Calculated properties

formula & space group & case & method & remark & result \\
\hline
α-Al2O3 & R-3c & Zn on Al's site next to a vacancy of Al, charge -2, spin 1, about C1 symmetry, nucleus: O with 3 Al at 1.87 to 1.93 Å, with the most spin & PBEsol on HSE06 geometries & - & ¹⁷O Fermi contact term -14.0 MHz; A$_{dip}$(¹⁷O) (A∥ = A$_{iso}$ + 2A_dip) -43.3 MHz; electric quadrupole interaction constant eQV_zz/h of O-17 -8.00 MHz; integrated spin magnetization in the atom's Voronoi volume 0.560 electrons \\
wurtzite gallium nitride & P6$_3$mc & F–Al defect pair ($\mathrm{F_{i}}$–$\mathrm{Al_{Ga}}$), charge 0, spin 1/2, about Cs symmetry, nucleus: N with 4 Ga at 1.92 to 1.96 Å, 2.79 Å from the atom with the most spin, mean of 2 alike & DD-PBE0 on HSE06 geometries & this charge is never the stable one & ¹⁴N isotropic hyperfine coupling constant 2.11 MHz; ¹⁴N dipolar HFCC A$_{dip}$ (A∥ = A$_{iso}$ + 2A_dip) 1.20 MHz; C$_Q$(¹⁴N) -0.53 MHz; integrated spin magnetization in the atom's Voronoi volume 0.017 electrons \\
hydroxylated m-HfO$_2$($\bar{1}$11) (2.3 terminal OH nm⁻², 2.3 bridging OH nm⁻²) & - & reaction OH* + MeOH → OMe* + H2O (surface group's replacement), 1.31 nm² surface cell & r2SCAN+rVV10 & not checked against measurements; the barrier may be largely the molecule's release from another site & E(TS) − E(adsorbed reactants) 0.38 eV; energy of the transition state with respect to the infinitely separated reactants -1.11 eV; E$_a$,rev (from adsorbed products) 0.09 eV; effective barrier with desorption included (largest climb from any state to a later one along the reaction path) 1.45 eV \\
cubic indium(III) oxide & - & vacancy–Ti defect pair ($\mathrm{V_{In}}$–$\mathrm{Ti_{In}}$), In sites: CN = 6 to O, d$_{avg}$ = 2.18 Å, and CN = 6 to O, d$_{avg}$ = 2.19 Å, M = 1 μB (q = +1), 0 μB (q = 0) & HSE06 & one charge is never the lowest (negative U); such barriers missed their lab check, and real ones can be far lower & classical thermal barrier for electron capture from the 1D configuration-coordinate model, starting charge state +1 0.09 eV; Marcus electron-capture barrier, q = +1 0.08 eV \\